DFT results

## lithium gallate (100) with a palladium(001) overlayer
r2SCAN+rVV10 results
remark: this method failed a lab check: a work of adhesion's change between two substrates
reversible work per unit area to separate the interface into two free surfaces: 1.11 J/m^2
interfacial work of adhesion (bounded above by 2γ of the metal): 1.11 J/m^2
wetting angle: 118 deg

## Rb6AlS4 (space group P63mc)
r2SCAN+rVV10 results
shortest Al–S bond length: 2.29 Å
shortest Rb–S bond length: 3.31 Å

## CoPtSi4 (space group P4/mmm)
r²SCAN results
V$_{zz}$ at the Pt nucleus: 2.68 ×10²¹ V/m²
EFG asymmetry parameter η at the Pt site: 0.00

## Y$_2$SrSi$_2$S$_8$ (space group No. 9), positive charge carriers (holes)
HSE06 with spin–orbit coupling results
remark: The holes are so heavy that they may hop rather than move in bands, which the calculation assumes
maximum power factor divided by relaxation time at 300 K: 6.0 ×10¹⁰ W/(m K² s)
maximum power factor divided by relaxation time at 600 K: 6.6 ×10¹⁰ W/(m K² s)
maximum power factor divided by relaxation time at 900 K: 8.0 ×10¹⁰ W/(m K² s)